Relaxed structures from a DFT study of Si on Al's site at the perfect basal screw dislocation in AlN (P63mc)

They can include metastable forms and reference structures, such as a clean host or a free molecule. Learned potentials proposed many of the starting structures, and made any amorphous part.

The defect in the dipole's cell (Al287N288Si, charge -1), relaxed in r2SCAN:
576
Lattice="16.2484 -14.9327 1.5532 16.1962 14.9327 -1.5536 0 0 12.4276" pbc="T T T"
N 22.733 7.163 -0.568
Al 10.129 7.77 -0.629
N 11.926 7.185 -0.451
Al 11.917 10.271 -0.51
Al 11.946 5.289 -0.379
Al 22.765 5.257 -0.391
Al 20.941 7.762 -0.407
N 15.529 9.669 -0.385
N 20.937 9.664 -0.426
Al 17.324 10.257 -0.355
N 17.326 7.184 -0.321
Al 15.532 7.774 -0.348
N 17.318 12.154 -0.31
Al 15.522 12.746 -0.32
N 15.544 4.695 -0.237
N 20.961 4.693 -0.23
Al 17.34 5.286 -0.214
N 11.928 2.192 -0.133
Al 15.532 2.796 -0.062
N 17.315 2.203 0.01
N 3.779 2.195 0.148
Al 20.944 2.786 0.053
Al 29.104 2.818 0.084
N 15.55 -0.289 0.165
Al 11.955 0.29 0.185
Al 17.339 0.304 0.173
N 22.705 2.206 0.2
N 17.35 -2.778 0.321
Al 15.56 -2.185 0.289
N 20.933 -0.3 0.283
N 11.961 -2.793 0.37
Al 20.95 -2.191 0.416
N 10.195 -0.311 0.366
Al 22.726 0.323 0.397
Al 10.174 -2.197 0.514
Al 7.447 2.779 0.499
N 10.168 -5.278 0.629
Al 22.758 -4.68 0.61
N 22.739 -2.788 0.595
N 7.447 4.674 0.561
Al 25.485 5.289 0.651
N 26.377 -5.266 0.864
Al 26.365 -2.139 0.881
N 26.385 -0.223 0.861
Al 9.229 5.27 0.941
N 9.217 7.166 0.911
Al 23.654 7.76 0.945
Al 6.538 -4.683 0.965
N 6.521 -2.78 0.973
N 28.158 -2.763 1.096
Al 12.832 7.78 1.107
N 12.829 9.675 1.058
Al 20.024 10.251 1.138
Al 4.728 -2.204 1.173
Al 28.19 0.297 1.237
N 9.179 2.184 1.248
N 12.851 4.691 1.206
N 23.738 4.685 1.19
N 14.627 7.187 1.207
N 20.025 7.182 1.167
Al 18.231 7.77 1.221
N 18.227 9.667 1.195
Al 14.627 10.255 1.165
N 14.627 12.146 1.218
N 31.776 -0.289 1.344
Al 6.48 0.315 1.294
Al 14.642 5.289 1.293
Al 20.046 5.284 1.308
Al 18.22 12.739 1.252
N 4.717 -0.306 1.353
Al 1.119 0.301 1.408
Al 12.84 2.796 1.408
N 18.247 4.695 1.353
N 14.624 2.201 1.502
Al 18.235 2.793 1.543
N 14.686 -12.725 1.575
Al 18.249 -12.136 1.642
N 20.013 2.201 1.623
Al 26.708 2.972 1.581
N 18.242 -0.291 1.747
Al 14.648 0.3 1.7
N 28.381 2.147 1.658
Al 4.687 2.798 1.747
Al 23.722 2.772 1.746
N 18.269 -10.237 1.797
Al 14.698 -9.632 1.8
N 12.868 -0.299 1.754
Al 20.036 0.305 1.802
N 12.909 -10.207 1.853
Al 20.058 -9.646 1.899
N 14.681 -7.736 1.891
Al 18.266 -7.158 1.914
N 18.263 -5.265 1.923
Al 14.672 -4.666 1.915
N 14.663 -2.774 1.856
Al 12.867 -2.195 1.897
Al 18.255 -2.187 1.868
Al 9.221 0.271 1.912
N 6.439 2.168 1.915
N 20.057 -7.754 2.001
Al 12.891 -7.131 1.957
N 12.88 -5.247 1.992
Al 20.059 -4.679 1.998
N 20.043 -2.786 1.966
N 23.672 -0.27 2.014
N 9.237 -2.783 2.112
Al 23.66 -2.169 2.148
N 26.499 4.809 2.144
Al 6.512 5.261 2.102
N 9.255 -7.745 2.173
Al 23.673 -7.175 2.215
N 23.676 -5.276 2.181
Al 9.253 -4.686 2.204
Al 25.464 -4.66 2.392
N 25.455 -2.757 2.411
Al 25.459 0.348 2.412
N 7.458 -5.266 2.5
Al 7.454 -2.196 2.513
N 10.162 4.68 2.546
N 22.724 7.18 2.538
Al 10.128 7.767 2.476
N 25.42 2.231 2.645
Al 11.917 10.259 2.601
N 3.817 -2.785 2.727
Al 29.077 -2.2 2.684
N 7.497 -0.298 2.709
Al 11.945 5.289 2.727
Al 22.748 5.282 2.728
N 11.926 7.186 2.654
Al 20.932 7.769 2.699
N 15.528 9.668 2.726
N 20.933 9.669 2.681
N 29.102 -0.324 2.787
Al 10.156 2.796 2.788
N 17.324 7.184 2.783
Al 15.53 7.773 2.759
Al 17.323 10.256 2.752
N 17.319 12.151 2.798
Al 15.522 12.741 2.791
N 2.023 -0.296 2.943
Al 30.877 0.294 2.917
N 15.543 4.694 2.867
N 20.955 4.695 2.876
Al 17.338 5.286 2.887
Al 3.806 0.304 2.952
N 11.927 2.192 2.973
Al 15.533 2.795 3.039
N 17.317 2.203 3.105
N 17.369 -12.736 3.173
Al 15.59 -12.137 3.157
Al 20.941 2.788 3.156
Al 29.193 2.815 3.178
N 15.595 -10.234 3.333
N 15.553 -0.288 3.27
Al 11.955 0.289 3.291
Al 17.342 0.304 3.275
N 3.784 2.194 3.259
N 22.703 2.198 3.311
Al 17.38 -9.643 3.362
Al 15.58 -7.147 3.447
N 17.353 -2.777 3.425
Al 15.562 -2.184 3.396
N 20.94 -0.302 3.387
N 20.965 -10.237 3.453
Al 12.058 -9.563 3.463
N 12.003 -7.686 3.526
N 17.37 -7.748 3.458
N 15.571 -5.255 3.468
Al 17.365 -4.67 3.47
N 11.965 -2.789 3.478
Al 20.953 -2.195 3.52
N 10.195 -0.311 3.474
Al 22.729 0.313 3.518
Al 20.966 -7.171 3.572
N 20.967 -5.275 3.564
Al 11.971 -4.681 3.561
Al 10.176 -2.198 3.622
Al 7.446 2.779 3.607
N 22.758 -7.775 3.741
Al 10.184 -7.159 3.708
N 10.175 -5.259 3.741
Al 22.76 -4.678 3.71
N 22.745 -2.784 3.687
N 7.446 4.674 3.668
Al 25.451 5.337 3.719
N 26.374 -5.269 3.967
Al 26.365 -2.165 3.998
N 26.384 -0.269 3.997
Al 9.229 5.268 4.047
N 9.216 7.165 4.017
Al 6.533 -4.674 4.072
N 6.519 -2.774 4.08
Al 23.639 7.78 4.055
N 28.157 -2.782 4.21
Al 12.832 7.776 4.215
N 12.829 9.669 4.168
Al 20.02 10.255 4.245
Al 4.726 -2.202 4.28
Al 28.163 0.3 4.315
N 12.851 4.691 4.312
N 23.701 4.7 4.292
N 14.627 7.185 4.314
N 20.017 7.186 4.271
Al 18.224 7.772 4.328
N 18.224 9.669 4.303
Al 14.622 10.26 4.273
N 14.615 12.154 4.326
Al 6.48 0.315 4.402
N 9.178 2.184 4.355
Al 26.43 2.856 4.447
Al 14.641 5.287 4.399
Al 20.03 5.288 4.41
Al 18.218 12.74 4.361
N 4.716 -0.305 4.462
N 31.779 -0.299 4.463
Al 1.119 0.298 4.521
Al 12.84 2.796 4.513
N 18.235 4.696 4.457
N 14.625 2.202 4.605
N 28.186 2.205 4.609
Al 18.222 2.794 4.643
N 14.748 -12.74 4.71
N 19.995 2.196 4.712
Al 18.256 -12.138 4.759
Al 14.649 0.301 4.806
N 18.274 -10.238 4.91
Al 14.723 -9.627 4.915
N 12.869 -0.297 4.861
N 18.238 -0.294 4.851
Al 20.03 0.3 4.905
Al 4.686 2.798 4.859
Al 23.667 2.763 4.872
N 12.954 -10.217 4.963
Al 20.061 -9.647 5.008
N 14.691 -7.732 5.002
Al 18.268 -7.159 5.022
N 18.262 -5.266 5.03
Al 14.675 -4.665 5.026
N 14.664 -2.774 4.963
Al 12.869 -2.192 5.005
Al 18.254 -2.19 4.974
Al 9.221 0.27 5.019
N 6.438 2.169 5.024
N 20.058 -7.756 5.107
Al 12.899 -7.13 5.08
N 12.884 -5.245 5.109
Al 20.059 -4.684 5.103
N 20.042 -2.792 5.067
N 23.648 -0.303 5.123
N 26.444 4.699 5.133
N 9.236 -2.778 5.22
Al 6.511 5.259 5.21
N 9.236 -7.709 5.279
Al 23.67 -7.181 5.32
N 23.671 -5.285 5.283
Al 9.251 -4.68 5.313
Al 23.65 -2.192 5.258
Al 25.46 -4.676 5.499
N 25.444 -2.781 5.519
Al 25.424 0.318 5.532
N 7.452 -5.251 5.607
Al 7.452 -2.194 5.622
N 22.708 7.19 5.64
Al 10.129 7.763 5.583
N 25.328 2.187 5.682
N 10.162 4.68 5.653
Al 11.918 10.261 5.708
N 3.815 -2.782 5.834
Al 29.065 -2.181 5.787
N 7.496 -0.297 5.818
Al 11.946 5.287 5.835
Al 22.714 5.292 5.822
N 11.927 7.182 5.762
Al 20.92 7.776 5.805
N 15.524 9.671 5.832
N 20.928 9.675 5.788
N 29.074 -0.286 5.88
Al 10.156 2.796 5.895
N 17.321 7.185 5.891
Al 15.528 7.776 5.867
Al 17.319 10.259 5.859
N 17.311 12.156 5.905
Al 15.514 12.75 5.896
Al 30.856 0.301 6.019
N 15.539 4.694 5.974
N 20.925 4.697 5.977
Al 17.333 5.287 5.995
N 2.02 -0.296 6.056
Al 3.803 0.304 6.061
N 11.928 2.193 6.081
Al 15.529 2.796 6.146
N 17.311 2.202 6.209
Al 29.066 2.807 6.221
N 17.374 -12.738 6.294
Al 15.6 -12.134 6.284
Al 20.889 2.789 6.253
N 15.55 -0.289 6.377
Al 11.956 0.29 6.399
Al 17.339 0.302 6.381
N 3.78 2.194 6.372
N 22.619 2.169 6.38
N 15.604 -10.235 6.452
Al 12.006 -9.619 6.531
Al 17.384 -9.642 6.477
N 17.352 -2.78 6.532
Al 15.561 -2.185 6.504
N 20.914 -0.318 6.492
N 20.964 -10.237 6.563
N 11.977 -7.722 6.624
N 17.372 -7.748 6.567
Al 15.582 -7.15 6.561
N 15.572 -5.258 6.579
Al 17.365 -4.673 6.579
N 11.964 -2.787 6.586
Al 20.943 -2.207 6.627
N 10.195 -0.309 6.582
Al 22.702 0.287 6.622
Al 20.963 -7.176 6.681
N 20.959 -5.284 6.671
Al 11.968 -4.677 6.67
Al 10.175 -2.196 6.73
Al 7.447 2.779 6.715
N 22.756 -7.777 6.849
Al 10.173 -7.153 6.813
Al 22.753 -4.696 6.815
N 22.73 -2.811 6.787
N 7.446 4.675 6.777
Al 25.417 5.283 6.771
N 10.173 -5.256 6.851
N 26.376 -5.275 7.075
Al 26.354 -2.185 7.103
N 26.364 -0.305 7.09
N 9.217 7.166 7.126
Al 6.529 -4.672 7.182
N 6.518 -2.772 7.189
Al 9.229 5.269 7.156
Al 23.638 7.766 7.156
N 28.156 -2.777 7.316
Al 12.833 7.776 7.322
N 12.829 9.668 7.274
Al 4.725 -2.201 7.388
Al 28.124 0.295 7.429
N 12.852 4.691 7.421
N 23.658 4.687 7.363
N 14.627 7.185 7.422
N 20.014 7.189 7.38
Al 18.222 7.774 7.436
N 18.222 9.671 7.41
Al 14.619 10.264 7.38
Al 20.018 10.256 7.354
N 14.611 12.161 7.433
Al 6.48 0.315 7.509
N 9.179 2.185 7.463
Al 14.642 5.287 7.508
Al 20.021 5.291 7.52
Al 18.216 12.743 7.465
N 4.716 -0.305 7.569
N 31.761 -0.285 7.567
Al 1.105 0.302 7.626
Al 12.841 2.796 7.622
Al 26.356 2.819 7.574
N 18.227 4.696 7.565
N 14.626 2.202 7.715
N 28.127 2.196 7.707
N 14.658 -12.73 7.786
N 19.968 2.193 7.821
Al 18.205 2.795 7.752
Al 18.251 -12.138 7.876
Al 14.649 0.301 7.914
Al 23.574 2.734 7.906
N 12.906 -10.231 8.048
N 18.273 -10.24 8.024
Al 14.687 -9.641 8.012
N 12.869 -0.297 7.969
N 18.227 -0.298 7.959
Al 20.018 0.295 8.012
Al 4.687 2.799 7.966
Al 20.06 -9.648 8.119
N 14.675 -7.743 8.105
Al 18.266 -7.161 8.133
N 18.259 -5.269 8.139
Al 14.669 -4.672 8.133
N 14.661 -2.778 8.071
Al 12.867 -2.193 8.114
Al 18.25 -2.192 8.083
Al 9.221 0.272 8.127
N 6.439 2.168 8.132
N 20.057 -7.758 8.217
Al 12.88 -7.151 8.177
N 12.877 -5.26 8.212
Al 20.056 -4.689 8.212
N 20.036 -2.799 8.177
N 23.594 -0.364 8.22
N 26.413 4.671 8.202
N 9.235 -2.78 8.328
Al 6.512 5.26 8.319
N 9.232 -7.747 8.366
Al 23.669 -7.184 8.428
N 23.666 -5.29 8.393
Al 9.248 -4.682 8.422
Al 23.631 -2.224 8.362
Al 25.457 -4.686 8.607
N 25.434 -2.798 8.625
Al 25.367 0.303 8.592
N 25.12 2.082 8.564
N 7.452 -5.261 8.712
Al 7.451 -2.195 8.73
N 22.712 7.179 8.746
Al 10.129 7.766 8.693
N 10.163 4.681 8.761
Al 11.92 10.26 8.814
N 3.813 -2.781 8.942
Al 29.06 -2.171 8.896
N 7.496 -0.297 8.925
Al 11.946 5.289 8.943
Al 22.717 5.279 8.916
N 11.927 7.184 8.87
Al 20.926 7.771 8.913
N 15.525 9.672 8.938
N 20.93 9.671 8.894
N 29.056 -0.27 8.993
Al 10.157 2.797 9.003
N 17.324 7.186 9.001
Al 15.529 7.776 8.974
Al 17.32 10.26 8.967
N 17.314 12.156 9.011
Al 15.518 12.752 9
Al 30.838 0.312 9.128
N 15.542 4.694 9.084
N 20.922 4.696 9.082
Al 17.336 5.287 9.108
N 2.018 -0.293 9.155
Al 3.802 0.304 9.165
N 11.928 2.193 9.189
N 17.312 2.203 9.328
Al 15.53 2.796 9.258
Al 28.984 2.82 9.343
N 17.332 -12.733 9.394
Al 15.537 -12.137 9.378
Al 20.861 2.791 9.362
N 15.577 -10.238 9.55
N 15.549 -0.29 9.486
Al 11.956 0.291 9.506
Al 17.338 0.302 9.492
N 3.774 2.195 9.473
N 22.568 2.16 9.478
Al 11.974 -9.636 9.624
Al 17.365 -9.647 9.58
N 17.35 -2.781 9.642
Al 15.559 -2.186 9.611
N 20.898 -0.323 9.602
N 20.966 -10.237 9.672
N 17.363 -7.751 9.673
N 11.966 -7.736 9.728
Al 15.571 -7.156 9.663
N 15.568 -5.262 9.684
Al 17.361 -4.674 9.686
N 11.961 -2.794 9.691
Al 20.938 -2.207 9.736
N 10.195 -0.31 9.688
Al 22.686 0.284 9.708
Al 20.963 -7.176 9.789
N 20.958 -5.284 9.781
Al 11.961 -4.688 9.773
Al 10.174 -2.197 9.837
Al 7.448 2.779 9.821
Al 10.159 -7.185 9.914
Al 22.752 -4.698 9.928
N 22.724 -2.815 9.909
N 7.448 4.675 9.884
Al 25.441 5.189 9.851
N 22.757 -7.775 9.96
N 10.166 -5.278 9.954
N 26.375 -5.271 10.187
Al 26.358 -2.191 10.195
N 26.366 -0.318 10.162
N 9.217 7.167 10.234
Al 6.533 -4.681 10.289
N 6.519 -2.779 10.296
Al 9.23 5.27 10.263
Al 23.655 7.741 10.26
N 28.158 -2.781 10.421
Al 12.833 7.778 10.43
N 12.83 9.672 10.382
Al 4.726 -2.204 10.494
Al 28.099 0.319 10.544
N 12.852 4.691 10.528
N 23.674 4.671 10.457
N 14.627 7.185 10.529
N 20.023 7.185 10.491
Al 18.229 7.772 10.545
N 18.226 9.669 10.516
Al 14.623 10.263 10.486
Al 20.023 10.252 10.462
N 14.617 12.159 10.538
Al 6.48 0.315 10.615
N 9.179 2.185 10.569
Al 14.642 5.288 10.616
Al 20.039 5.288 10.636
Al 18.219 12.741 10.571
N 4.716 -0.306 10.673
N 31.768 -0.282 10.661
Al 1.11 0.304 10.728
Al 12.841 2.797 10.729
N 18.24 4.696 10.677
N 14.625 2.202 10.824
N 14.604 -12.72 10.901
N 28.098 2.254 10.918
Al 18.218 2.794 10.872
Al 23.623 2.754 10.903
Al 18.242 -12.136 10.969
Al 14.648 0.3 11.021
N 19.987 2.199 10.955
N 18.267 -10.238 11.123
Al 14.67 -9.643 11.113
N 12.868 -0.299 11.075
N 18.231 -0.295 11.071
Al 20.024 0.301 11.125
Al 4.687 2.799 11.068
N 12.879 -10.222 11.153
Al 20.056 -9.647 11.224
N 14.668 -7.745 11.21
Al 18.263 -7.161 11.237
N 18.26 -5.268 11.245
Al 14.666 -4.672 11.237
N 14.66 -2.779 11.177
Al 12.866 -2.196 11.218
Al 18.251 -2.19 11.191
Al 9.22 0.272 11.233
N 6.438 2.168 11.236
N 20.055 -7.756 11.325
Al 12.875 -7.15 11.274
N 12.874 -5.261 11.314
Al 20.057 -4.683 11.321
N 20.038 -2.792 11.292
N 23.608 -0.334 11.322
N 9.235 -2.784 11.434
N 26.428 4.74 11.358
Al 6.512 5.262 11.424
N 9.243 -7.795 11.476
Al 23.672 -7.177 11.538
N 23.672 -5.28 11.505
Al 9.248 -4.688 11.525
Al 23.636 -2.204 11.467
N 25.199 2.083 11.456
Al 25.387 0.288 11.636
Al 25.462 -4.668 11.718
N 25.444 -2.769 11.74
Si 26.579 2.982 11.655
N 7.457 -5.277 11.818
Al 7.453 -2.196 11.835
N 10.163 4.68 11.867
N 3.816 -2.784 12.049
Al 29.069 -2.172 11.992
N 7.496 -0.298 12.03
N 29.079 -0.274 12.079
Al 10.157 2.796 12.109
Al 30.864 0.309 12.228
N 2.021 -0.293 12.259
Al 3.805 0.304 12.27
N 17.34 -12.731 12.49
Al 15.55 -12.13 12.465
N 15.576 -10.231 12.648
Al 12.016 -9.602 12.747
Al 17.366 -9.644 12.681
N 20.965 -10.236 12.775
N 11.977 -7.721 12.841
N 17.364 -7.749 12.779
Al 15.572 -7.153 12.764
N 15.568 -5.26 12.788
Al 17.362 -4.672 12.792
Al 20.965 -7.171 12.895
N 20.965 -5.276 12.887
Al 11.963 -4.686 12.877
Al 10.163 -7.184 13.011
N 22.758 -7.773 13.065
